Computed values

Zn$_{2}$MgS$_{3}$ (P3m1) by PBEsol → formation energy -1.00 eV per atom
Lu2Fe9Ni3Sb7 (P-6) by PBE → formation energy -0.06 eV per atom
PbPdAg$_{2}$O$_{4}$ (I$\bar{4}$m2) by AM05 → formation energy -0.43 eV per atom
NbP (P6$_{3}$/mmc) by PBE (remark: doubtful: it includes the strain energy of another functional's geometry) → formation energy -0.81 eV per atom
GaAlSe3 (Imma) by PET-OMat-S (machine-learned potential) → formation energy -0.48 eV per atom
TiNbTa$_{2}$Si$_{4}$ (Pmm2) by PBEsol → formation energy -0.42 eV per atom
Au3Ag4In5 (Cm) by r2SCAN+rVV10 (remark: doubtful: it includes the strain energy of another functional's geometry) → formation energy -0.09 eV per atom
PdMnSb (I-4m2) by LAK (remark: not the ground state) → formation energy -0.40 eV per atom
PbTaCSn (Pmm2) by optB88-vdW (remark: doubtful: it includes the strain energy of another functional's geometry) → formation energy 0.55 eV per atom
Bi$_{2}$AuMg$_{4}$Sb$_{3}$ (Pm) by PBE → formation energy -0.10 eV per atom
orthorhombic SnCsBr$_{3}$ (Pnma) by MACE-MPA-0 (machine-learned potential) → formation energy -1.38 eV per atom
AlGa$_{2}$InO$_{6}$ (R3) by PBE+D3 (remark: doubtful: it includes the strain energy of another functional's geometry) → formation energy -2.07 eV per atom